alpha-Al2O3 (space group R-3c), substitutional As on the Al site, total magnetic moment 1 μB for q = -1 and 0 μB for q = -2 | DD-r²SCAN | configuration-coordinate difference ΔQ between the q = -1 and q = -2 equilibrium geometries 2.88 amu^½ Å | largest atomic displacement between the -1 and -2 charge states 0.35 Å
diamond (C), Si–N complex (Si_C–N_C), charge 0, Cs symmetry, atom: the defect's N, with 2 C and 1 Si as neighbours | r2SCAN meta-GGA | on-site force constant along the stiffest axis (all other atoms fixed) 59.9 eV/Å² | on-site force constant along the intermediate principal axis (all other atoms fixed) 46.4 eV/Å² | on-site IFC (softest axis, other atoms fixed) 24.3 eV/Å²
alpha-GaN, In–Fe complex (In_Ga–Fe_Ga), charge +1, spin 2, about Cs symmetry, nucleus: Ga with 4 N at 1.93 to 1.96 Å, 3.22 Å from the atom with the most spin, mean of 2 alike | r²SCAN on HSE06 geometries | ⁶⁹Ga quadrupolar coupling constant CQ 8.77 MHz | Voronoi spin population of the atom 0.013 electrons
zinc-blende CdTe, interstitial Al atom | r²SCAN+rVV10 with HSE06 band edges + a hydrogenic model with r²SCAN's band mass (remark: a lower state may be missing; spin-orbit coupling matters here, and is left out; the guest may have taken a host atom's site) | (+/0) defect level above the top of the valence band 1.56 eV | (+/0) defect level below the bottom of the conduction band 0.01 eV
clean Ag(111) single-crystal surface, ordered monolayer of the alcohol C4H10O (R-OH → RO* + ½ H2, R = butyl) | BEEF-vdW on rev-vdW-DF2 geometries (remark: not checked against measurements; a small difference, which magnifies errors) | incremental reaction energy per added molecule (3.97 → 4.63 nm⁻², negative if exothermic) 0.0 eV | incremental reaction energy per added molecule (4.63 → 5.56 nm⁻², negative if exothermic) 1.2 eV
Si2N2O, silicon recoil atom, sinoite structure with axes ordered c < b < a, struck atom with 3 N and 1 O neighbours, 200-atom supercell at 0 K, kicked along [-1 0.3 -0.33], 23° from pointing at a bonded neighbour, on a path that misses the O atom 1.5 Å ahead by 0.6 Å, one trajectory after a 32.6 eV recoil | r²SCAN molecular dynamics | ΔE_pot at 3.76 fs (relative to the pristine crystal) 9.39 eV | ΔE_pot at 5.33 fs (relative to the pristine crystal) 12.38 eV | ΔE_pot at 8.01 fs (relative to the pristine crystal) 10.19 eV | ΔE_pot at 11.59 fs (relative to the pristine crystal) 12.49 eV | ΔE_pot at 16.57 fs (relative to the pristine crystal) 14.69 eV | ΔE_pot at 24.46 fs (relative to the pristine crystal) 18.20 eV
amorphous mixed oxide of indium, gallium and zinc in the atomic proportions 1:2:1, O atom (bonded to 1 In and 2 Ga; 3.66 Å from the defect) at an O vacancy holding one H (charge -1; as H on metal; the missing O was bonded to 1 In, 1 Ga and 1 Zn; nearest metals Zn at 1.7 Å, Ga at 1.9 Å, In at 2.6 Å, Ga at 3.0 Å and Ga at 3.4 Å) | LAK on r²SCAN geometries (remark: such values missed their lab check; a learned potential made the glass; it may ionize in a larger cell; metals trap two of the electrons, and in HSE06 such forms are almost never as stable as charge +1) | ¹⁷O QCC (C_Q) -3.32 MHz
gaseous SiH2F(NsBu2), name: (di-sec-butylamino)fluorosilane | G0W0@ωB97X-D3(BJ)//ωB97X-D3(BJ) | binding energy of occupied level 19, counted from the highest, with levels of like energy grouped 17.8 eV | binding energy of occupied level 20, counted from the highest, with levels of like energy grouped 19.1 eV | binding energy of occupied level 21, counted from the highest, with levels of like energy grouped 19.7 eV
amorphous InGaZnO4 surface with 6.9 OH groups per nm², band of the bend of OH bonded to Ga (mixed with the rock of CH3 bonded to Si; one mode per cell) at the reacting site after the step O-H* + SiMe3(NMe2) → O-SiMe3* + HNMe2, cell covering 1.2 square nanometres | r²SCAN+rVV10 (remark: such values missed their lab check in r2SCAN+rVV10; one small patch, and a learned potential made the glass; the product may have lower forms) | harmonic vibrational frequency 843 cm-1
solid In(tBu)3, crystalline molecular solid, P21/c symmetry, primitive-cell Z = 4 | r²SCAN+rVV10//rev-vdW-DF2 (remark: the same calculation in rev-vdW-DF2 missed its lab check on differences between like compounds; melting and decomposition are ignored; a very soft mode may overstate the entropy and pressure) | log₁₀[p_vap(0 °C)/Pa] -1.3 | log₁₀[p_vap(25 °C)/Pa] 0.2 | log₁₀[p_vap(50 °C)/Pa] 1.5 | log₁₀[p_vap(100 °C)/Pa] 3.6 | T_sub(P_vap = 1 Torr) 337 K
monoclinic ZrO2 (space group P21/c), substitutional vanadium on the Zr site, charge -2, spin 3/2, about C1 symmetry, nucleus: O with 2 Zr at 1.99 to 2.08 Å and 1 V at 2.17 Å, 2.17 Å from the atom with the most spin | r²SCAN on HSE06 geometries | nuclear quadrupole coupling constant of ¹⁷O -0.90 MHz | Voronoi spin population of the atom 0.029 electrons
uncovered (110) face of molybdenum, C atom (in C8H20N2Si; bonded to 3 H and C; 3.1 Å above the adsorbate-free surface's top heavy atom; one of 2 alike) of reacted SiH2(NEt2)2 (split into C8H21N2Si (on Mo) and H (on Mo)), θ = 0.65 nm⁻² | RPBE ΔSCF on r²SCAN+rVV10 geometries (remark: not checked against measurements; other products may be lower) | core-level C 1s binding-energy shift (relative to C bonded to 3 H and C in gaseous SiH2(NEt2)2, after adding the adsorbate-free surface's work function) -1.05 eV